Calculated properties

With DFT (r2SCAN), we obtain for ordered SrPd₂Ge₀.₅Si₁.₅ (No. 115) an electron occupation of the 3p subshell per silicon atom of 3.0 and an EF-referenced center of mass of the occupied Si 3p partial DOS of -3.10 eV.
Calculations on Ni2SnSe3 (P-3m1) with hybrid DFT (HSE06) yield a calculated E_gap of 0.0 eV.
Calculations on CaNiIr₂Al₄ (No. 166) with DFT (r2SCAN) yield a hyperbolic bandwidth of 0.00 eV and an average imaginary part of the interband relative permittivity (800–2500 nm) of 27.
Calculations on Cs₂Be₃Se₄ (No. 72) with r²SCAN shifted to the HSE06 gap yield a RI at 589 nm (along a) of 2.25, a b-axis refractive index at 589 nm of 2.25 and a nc(589 nm) of 2.20.
Calculations on SrCrSeO6 (C2) with hybrid DFT (HSE06) yield a calculated direct band gap of 2.88 eV.
Calculations on YAu₂Sb (No. 160) with DFT (r2SCAN) yield an average imaginary part of the interband relative permittivity (800–2500 nm) of 26.
Calculations on Sr₂GaSn₆ (No. 38) with DFT (r2SCAN) yield a principal EFG component Vzz at the Ga site of -2.20 ×10²¹ V/m², a quadrupole asymmetry parameter for gallium of 0.99, an absolute value of eQV_zz/h at the gallium nucleus of 9.10 MHz and a position of the highest-frequency peak in the gallium NQR spectrum of 5.24 MHz.
With DFT (r2SCAN), we obtain for Ba₅In₂Sn (No. 140) a ⟨q_Bader⟩(Ba) of 1.06 e, a ⟨q_Bader⟩(In) of -1.49 e and a ⟨q_Bader⟩(Sn) of -2.31 e.
With DFT (r2SCAN), we obtain for Ti₄Nb₂In₃N₃ (No. 15) an average Bader volume of Ti of 10.2 Å^3, an average Bader volume of Nb of 15.3 Å^3, an average Bader volume of In of 23.6 Å^3 and an average Bader volume of N of 11.2 Å^3.
Calculations on La₄As₂O₃S₆ (No. 45) with DFT (r2SCAN) yield an electron occupation of the 4p subshell per arsenic atom of 2.4, an occupied As 4p band centre relative to the VBM of -3.44 eV, an electron occupation of the 2p subshell per oxygen atom of 4.7, an occupied O 2p band centre relative to the VBM of -2.80 eV, an electron occupation of the 3p subshell per sulfur atom of 4.5 and an occupied S 3p band centre relative to the VBM of -2.13 eV.
Calculations on Rb2NaMn3F12 (P-1) with r²SCAN+U yield an effective hole mass along a direction 17 degrees from the crystallographic b axis of 3.0 m₀ and a hole effective mass at 13° from [11−1] of 3.6 m₀.
Calculations on SrYAg₂ (No. 123) with DFT (r2SCAN) yield a hyperbolic bandwidth of 0.00 eV and an average imaginary part of the interband relative permittivity (800–2500 nm) of 23.
Calculations on LiZnCrF₆ (No. 163) with r²SCAN+U yield a μ_Cr of 2.41 μ_B.
Calculations on Co₃AuSi₆ (No. 166) with DFT (r2SCAN) yield a ħω_p of 5.31 eV, a Fermi-surface rms average of vF of 6.10 ×10⁵ m/s, a bulk resistivity × electron mean free path of 11.2 ×10⁻¹⁶ Ω m², a plasma frequency along the direction where it is lowest of 2.50 eV, a plasma frequency along the direction where it is highest of 6.25 eV and a ρλ product along the best axis of 8.05 ×10⁻¹⁶ Ω m².
With DFT (r2SCAN), we obtain for Sr2Pd2Ge (Fdd2) an electron occupation of the 4d subshell per palladium atom of 9.5, an EF-referenced center of mass of the occupied Pd 4d partial DOS of -3.33 eV, an electron occupation of the 4s subshell per germanium atom of 1.6, an EF-referenced center of mass of the occupied Ge 4s partial DOS of -8.87 eV, an electron occupation of the 4p subshell per germanium atom of 3.6 and an EF-referenced center of mass of the occupied Ge 4p partial DOS of -2.69 eV.
Calculations on NbRuPtGa (No. 119) with DFT (r2SCAN) yield an unscreened free-carrier plasma energy ħω_p of 2.24 eV, a minimum principal-axis bare plasma energy ħω_p,min of 1.70 eV, a lowest bulk plasmon energy of 15.15 eV, a fraction of incident sunlight absorbed by an opaque specimen of 43 %, a light transmittance τv of a 10 nm layer of 15 % and a hyperbolic bandwidth of 0.00 eV.
With hybrid DFT (HSE06), we obtain for Fe₂InI₆Cl₂ (No. 1) a calculated E_gap of 1.2 eV.
Calculations on VNi₆Rh₂ (No. 12) with DFT (r2SCAN) yield an average Bader volume of V of 8.9 Å^3, an average Bader volume of Ni of 10.9 Å^3 and an average Bader volume of Rh of 14.9 Å^3.
Calculations on NaLi₄AuO₄ (No. 12) with DFT (r2SCAN) yield a hole effective mass at 9° from [101] of 1.4 m₀, an effective hole mass parallel to b of 2.8 m₀ and a hole effective mass at 9° from [10−1] of 4.9 m₀.
With DFT (r2SCAN), we obtain for Ta₂Se₃ (No. 12) a rigidity modulus of 42.4 GPa, an elastic modulus of 104 GPa, a negative ratio of transverse to axial strain of 0.23, a density of 9.66 g/cc, a bulk modulus under hydrostatic loading of 49.9 GPa and a universal anisotropic index of 2.3. In the lab, Ta2Se3 (Mo2S3 type, P21/m) shows a density of 10.04 g/cm³ (X-ray density, X-ray diffraction).
With DFT (r2SCAN), we obtain for Li6NI3 (I4/m) a ⟨q_Bader⟩(Li) of 0.89 e, a ⟨q_Bader⟩(N) of -2.51 e and a ⟨q_Bader⟩(I) of -0.94 e.
Calculations on Li₃La₂NpSe₆ (No. 12) with r²SCAN+rVV10 yield a closest Li–Se contact distance of 2.83 Å, a closest Np–Se contact distance of 2.93 Å and a closest La–Se contact distance of 2.99 Å.
Calculations on ordered Hf₁.₅Ti₀.₅Rh (No. 99) with DFT (r2SCAN) yield an optical dielectric constant (real part, 633 nm) of 4.4 and an absorptive part ε2 of the complex permittivity for 633 nm light of 27.
With DFT (r2SCAN), we obtain for YbNiAl₂ (No. 63) an absolute value of eQV_zz/h at the aluminum nucleus of 7.94 MHz and a position of the highest-frequency peak in the aluminum NQR spectrum of 2.37 MHz.